## BaFeMo2O8 (space group C2/m)
r²SCAN+U results
magnetization M: 0.33 μB/atom

## C12H15Cl2NO2S (space group Cc)
r²SCAN+rVV10 results
N 2p orbital occupancy per atom: 3.9
barycentre of the filled part of the N 2p band referenced to the valence band edge Ev: -4.48 eV
S 3p orbital occupancy per atom: 1.6
barycentre of the filled part of the S 3p band referenced to the valence band edge Ev: -7.17 eV
Cl 3p orbital occupancy per atom: 5.0
barycentre of the filled part of the Cl 3p band referenced to the valence band edge Ev: -2.83 eV

## BaVSbO6 (space group P-31c)
r²SCAN shifted to the HSE06 gap results
n(E ⊥ c) at 589 nm: 2.19
refractive index nc at 589 nm: 2.08

## Sc3TaO7 (space group Cmcm)
DFT-r2SCAN results
Sc 3d orbital occupancy per atom: 1.1
barycentre of the filled part of the Sc 3d band referenced to the valence band edge Ev: -2.72 eV
Ta 5d orbital occupancy per atom: 2.3
barycentre of the filled part of the Ta 5d band referenced to the valence band edge Ev: -4.48 eV
O 2p orbital occupancy per atom: 5.0
barycentre of the filled part of the O 2p band referenced to the valence band edge Ev: -2.48 eV